First-principles data

| Formula | Case | Theory | Remark | Result |
|---|---|---|---|---|
| a-InGaZnO (In:Ga:Zn = 1:3:6) | Zn atom (neighbours O at 1.87, 1.96 and 1.98 Å; nearest metal Ga at 3.02 Å; 1.94 Å from the defect) with the most spin in its sphere at an O vacancy (charge +1; the missing O was bonded to 1 In, 2 Ga and 1 Zn; nearest metals Ga at 1.7 Å, Zn at 1.9 Å, In at 2.5 Å, Ga at 2.7 Å and Ga at 3.0 Å) | HSE06 on r2SCAN geometries | a learned potential made the glass; it may ionize in a larger cell; this form is never the stable one in HSE06 | s-channel spin population in the atom's projector augmented-wave sphere 0.053 electrons; np↑ − np↓ within the atomic PAW sphere 0.041 electrons; nd↑ − nd↓ in the atom's PAW sphere 0.004 electrons |
| In-Ga-O in the amorphous phase (In:Ga at. ratio 1:1) | O atom (neighbours Ga at 1.84 Å (which has 3 O), Ga at 1.88 Å (4 O), In at 2.10 Å (5 O); 3.09 Å from the defect) at an O vacancy (charge +1; the missing O was bonded to 3 Ga; nearest metals Ga at 1.8 Å, Ga at 2.5 Å, Ga at 2.7 Å, In at 3.0 Å and Ga at 3.3 Å) | LAK on r2SCAN geometries | a learned potential made the glass; it may ionize in a larger cell; this form is never the stable one in HSE06 | s-channel spin population in the atom's projector augmented-wave sphere 0.009 electrons; np↑ − np↓ within the atomic PAW sphere 0.036 electrons |
| Ga-Zn-O in the amorphous phase (Ga:Zn at. ratio 2:1) | Ga atom (neighbours O at 1.82, 1.84 and 1.88 Å; nearest metal Ga at 2.74 Å; 1.58 Å from the defect) with the most spin in its sphere at an O vacancy (charge +1; the missing O was bonded to 3 Ga; nearest metals Ga at 1.6 Å, Ga at 1.9 Å, Ga at 2.1 Å, Zn at 3.2 Å and Ga at 3.2 Å) | DFT-r2SCAN | a learned potential made the glass; this form is never the stable one in HSE06 | s-channel spin population in the atom's projector augmented-wave sphere 0.069 electrons; np↑ − np↓ within the atomic PAW sphere 0.079 electrons; nd↑ − nd↓ in the atom's PAW sphere 0.012 electrons |
| a-InGaZnO (In:Ga:Zn = 1:3:2) | Zn atom (neighbours O at 1.93, 2.02, 2.03 and 2.32 Å; H at 1.82 Å; nearest metal Ga at 2.96 Å; 1.82 Å from the defect) at an O vacancy holding one H (charge 0; as H on metal; the missing O was bonded to 1 In, 1 Ga and 1 Zn; nearest metals Zn at 1.8 Å, Ga at 1.8 Å, In at 2.5 Å, Ga at 3.1 Å and Zn at 3.2 Å) | DFT-r2SCAN | a learned potential made the glass; this form is never the stable one in HSE06 | s-channel spin population in the atom's projector augmented-wave sphere 0.007 electrons; np↑ − np↓ within the atomic PAW sphere 0.007 electrons; nd↑ − nd↓ in the atom's PAW sphere 0.006 electrons |
| amorphous InGaZnO4 (cooled at 3 K/ps) | O atom (neighbours Zn at 2.00 Å (which has 4 O), In at 2.24 Å (6 O), In at 2.25 Å (6 O), In at 2.26 Å (6 O); 2.58 Å from the defect) at interstitial H (charge 0; as H on metal; nearest metals Zn at 1.8 Å, Zn at 1.9 Å, In at 2.5 Å, Ga at 2.8 Å and Zn at 3.4 Å) | DFT-r2SCAN | a learned potential made the glass; the structure isn't a minimum in HSE06; this form is never the stable one in HSE06 | s-channel spin population in the atom's projector augmented-wave sphere 0.003 electrons; np↑ − np↓ within the atomic PAW sphere 0.082 electrons |
| Ga2O3 in the amorphous state | H atom (nearest O at 0.978 and 2.61 Å; its O has Ga at 1.89 Å (which has 4 O), Ga at 2.11 Å (5 O)) at interstitial H (charge 0; as a hydroxyl; nearest metals Ga at 2.4 Å, Ga at 2.6 Å, Ga at 2.6 Å, Ga at 3.2 Å and Ga at 3.2 Å) | LAK on r2SCAN geometries | a learned potential made the glass; this form is never the stable one in HSE06 | s-channel spin population in the atom's projector augmented-wave sphere -0.004 electrons |
| Ga-Zn-O in the amorphous phase (Ga:Zn at. ratio 1:5) | Zn atom (neighbours O at 1.90, 2.01, 2.02 and 2.13 Å; nearest metal Zn at 2.85 Å; 3.02 Å from the defect) at an O vacancy (charge +1; the missing O was bonded to 2 Ga and 1 Zn; nearest metals Ga at 1.6 Å, Zn at 2.0 Å, Ga at 2.9 Å, Zn at 3.0 Å and Ga at 3.4 Å) | DFT-r2SCAN | a learned potential made the glass; this form is never the stable one in HSE06 | s-channel spin population in the atom's projector augmented-wave sphere -0.002 electrons; np↑ − np↓ within the atomic PAW sphere -0.002 electrons; nd↑ − nd↓ in the atom's PAW sphere 0.003 electrons |
| a-InGaZnO (In:Ga:Zn = 3:2:1) | In atom (neighbours O at 2.11, 2.14, 2.19, 2.20, 2.21 and 2.38 Å; nearest metal Zn at 2.97 Å; 5.03 Å from the defect) at an O vacancy (charge +1; the missing O was bonded to 2 In and 2 Ga; nearest metals In at 2.1 Å, Ga at 2.3 Å, In at 2.3 Å, Ga at 2.4 Å and In at 3.0 Å) | DFT-r2SCAN | a learned potential made the glass; it may ionize in a larger cell; this form is never the stable one in HSE06 | s-channel spin population in the atom's projector augmented-wave sphere 0.007 electrons; np↑ − np↓ within the atomic PAW sphere 0.001 electrons; nd↑ − nd↓ in the atom's PAW sphere 0.000 electrons |
| In-Zn-O in the amorphous phase (In:Zn at. ratio 1:2) | Zn atom (neighbours O at 1.96, 1.99, 2.03, 2.11 and 2.20 Å; H at 2.16 Å; nearest metal In at 2.94 Å; 2.16 Å from the defect) at interstitial H (charge 0; as H on metal; nearest metals Zn at 2.2 Å, In at 2.5 Å, In at 2.6 Å, In at 2.9 Å and Zn at 3.0 Å) | DFT-r2SCAN | a learned potential made the glass; the structure isn't a minimum in HSE06; this form is never the stable one in HSE06 | s-channel spin population in the atom's projector augmented-wave sphere -0.006 electrons; np↑ − np↓ within the atomic PAW sphere -0.004 electrons; nd↑ − nd↓ in the atom's PAW sphere 0.020 electrons |
| a-InGaZnO (In:Ga:Zn = 1:1:2) | In atom (neighbours O at 2.03, 2.09, 2.13 and 2.19 Å; nearest metal In at 3.05 Å; 2.3 Å from the defect) at an O vacancy (charge +1; the missing O was bonded to 2 In and 2 Zn; nearest metals Zn at 2.0 Å, In at 2.1 Å, In at 2.3 Å, Zn at 2.4 Å and In at 3.2 Å) | LAK on r2SCAN geometries | a learned potential made the glass; this form is never the stable one in HSE06 | s-channel spin population in the atom's projector augmented-wave sphere 0.013 electrons; np↑ − np↓ within the atomic PAW sphere 0.006 electrons; nd↑ − nd↓ in the atom's PAW sphere 0.004 electrons |
| a-InGaZnO (In:Ga:Zn = 1:4:1) | H atom (neighbours Ga at 1.59 Å (which has 3 O), Ga at 1.92 Å (5 O); nearest O at 2.46 and 2.57 Å) at an O vacancy holding one H (charge 0; as H on metal; the missing O was bonded to 1 In and 3 Ga; nearest metals Ga at 1.8 Å, Ga at 2.0 Å, Ga at 2.4 Å, In at 2.5 Å and Ga at 3.3 Å) | LAK on r2SCAN geometries | a learned potential made the glass; this form is never the stable one in HSE06 | s-channel spin population in the atom's projector augmented-wave sphere 0.000 electrons |
| Ga-Zn-O in the amorphous phase (Ga:Zn at. ratio 5:1) | Ga atom (neighbours O at 1.86, 1.89, 1.93, 1.98 and 2.14 Å; nearest metal Ga at 2.73 Å; 2.39 Å from the defect) at an O vacancy holding two H (charge +1; as two H on metals; the missing O was bonded to 2 Ga and 2 Zn; nearest metals Ga at 2.0 Å, Zn at 2.0 Å, Zn at 2.3 Å, Ga at 2.4 Å and Ga at 3.3 Å) | DFT-r2SCAN | a learned potential made the glass; this form is never the stable one in HSE06 | s-channel spin population in the atom's projector augmented-wave sphere -0.003 electrons; np↑ − np↓ within the atomic PAW sphere -0.005 electrons; nd↑ − nd↓ in the atom's PAW sphere 0.000 electrons |
| a-InGaZnO (In:Ga:Zn = 1:2:1) | In atom (neighbours O at 2.05, 2.09, 2.17, 2.17 and 2.28 Å; nearest metal In at 2.92 Å; 2.22 Å from the defect) at an O vacancy (charge +1; the missing O was bonded to 3 In; nearest metals In at 2.0 Å, In at 2.2 Å, In at 2.8 Å, Ga at 3.3 Å and Ga at 3.9 Å) | LAK on r2SCAN geometries | a learned potential made the glass; this form is never the stable one in HSE06 | s-channel spin population in the atom's projector augmented-wave sphere 0.035 electrons; np↑ − np↓ within the atomic PAW sphere 0.042 electrons; nd↑ − nd↓ in the atom's PAW sphere 0.011 electrons |
| amorphous Ga-Zn oxide (Ga:Zn = 1:1) | O atom (neighbours Ga at 1.84 Å (which has 3 O), Zn at 1.92 Å (4 O), Zn at 1.95 Å (4 O); 3.33 Å from the defect) at an O vacancy holding one H (charge 0; as H on metal; the missing O was bonded to 2 Ga and 1 Zn; nearest metals Ga at 1.6 Å, Ga at 2.0 Å, Zn at 2.2 Å, Ga at 3.3 Å and Ga at 3.5 Å) | DFT-r2SCAN | a learned potential made the glass; it may ionize in a larger cell; this form is never the stable one in HSE06 | s-channel spin population in the atom's projector augmented-wave sphere 0.007 electrons; np↑ − np↓ within the atomic PAW sphere 0.046 electrons |